CaSr₃Ba₃(0001) surface (P6₃/m, no. 176), d_slab = 13.7 Å / r2SCAN meta-GGA / work function 2.56 eV
NiPd₂F₈(100) surface (C2/m, no. 12), d_slab = 4.5 Å / WC (remark: not the ground state; doubtful: the result may owe much to the strain of another method's geometry) / work function 7.09 eV
GaPt₄Sc₅(110) surface (P4/mmm, no. 123), d_slab = 7.0 Å / DFT (PBEsol) / work function 3.86 eV
PdNiIn2Bi (P3m1), (11-20) surface, 6.7 Å film / DFT (PBEsol) / work function 4.31 eV